Simulation summary

Within LAK ΔSCF on r2SCAN geometries, an In atom (with a share of the trapped electrons; neighbours O at 2.16, 2.18 and 2.32 Å; H at 2.12 Å; nearest metal Zn at 2.63 Å; 1.94 Å from the defect) at an O vacancy holding one H (charge -1; as H on metal; the missing O was bonded to 2 In and 1 Zn; nearest metals In at 1.9 Å, Zn at 2.2 Å, In at 2.2 Å, Ga at 3.3 Å and Ga at 3.6 Å) in glassy InGaZnO4 (remark: not checked against measurements; a learned potential made the glass; it may ionize in a larger cell; metals trap two of the electrons, and in HSE06 such forms are almost never as stable as charge +1; includes a lasting rearrangement of the glass; without the cell's charged background, about 0.2 eV higher per unit of positive charge) is found to have a core-electron binding energy shift ΔCEBE of In 3d from the In mean in the defect-free film of -0.47 eV.

An In atom (neighbours O at 2.08, 2.09, 2.12, 2.20 and 2.46 Å; nearest metal In at 3.26 Å; 3.09 Å from the defect) at interstitial H (charge +1; as a hydroxyl; nearest metals In at 2.9 Å, In at 2.9 Å, In at 2.9 Å, In at 3.1 Å and In at 3.1 Å) in amorphous In2O3 was studied in HSE06 ΔSCF on r2SCAN geometries (remark: not checked against measurements; a learned potential made the glass; without the cell's charged background, about 0.2 eV higher per unit of positive charge), where its core-electron binding energy shift ΔCEBE of In 3d from the In mean in the defect-free film equals 0.30 eV.

Within HSE06 ΔSCF on r2SCAN geometries, an In atom (neighbours O at 2.06, 2.09, 2.17 and 2.20 Å; H at 1.94 and 1.97 Å; nearest metal Zn at 3.02 Å; 1.92 Å from the defect) at an O vacancy holding two H (charge 0; as two H on metals; the missing O was bonded to 4 In; nearest metals In at 1.9 Å, In at 2.2 Å, In at 2.4 Å, In at 2.4 Å and Ga at 3.4 Å) in In-Ga-Zn oxide (amorphous, 3:1:2 metal atomic ratio) (remark: not checked against measurements; a learned potential made the glass) is found to have a core-electron binding energy shift ΔCEBE of In 3d from the In mean in the defect-free film of -0.07 eV.

Within r2SCAN ΔSCF, an In atom (with a share of the trapped electrons; neighbours O at 2.16, 2.16, 2.16 and 2.25 Å; nearest metal Zn at 2.87 Å; 1.77 Å from the defect) at an O vacancy (charge 0; the missing O was bonded to 2 In and 2 Zn; nearest metals Zn at 1.7 Å, In at 1.8 Å, In at 2.1 Å, Zn at 2.9 Å and Zn at 3.5 Å) in a-InZnO (In:Zn = 1:2) (remark: not checked against measurements; a learned potential made the glass; it may ionize in a larger cell) is found to have a core-electron binding energy shift ΔCEBE of In 3d from the In mean in the defect-free film of -0.57 eV.